Calculated properties

Calculations on tetragonal YMoGe [P4/nmm] with WC yield a net magnetization of 0.0 μB/atom.